Calculated properties

We ran HSE06 on the Li_Ga–S_O pair in β-Ga₂O₃ (C2/m) (in its lowest form at each charge) (remark: a charge isn't stable at this strain; not checked against measurements) and found that its transition level above the valence band top at -1% strain under uniaxial stress along [100] (0/-2) is 2.511 eV.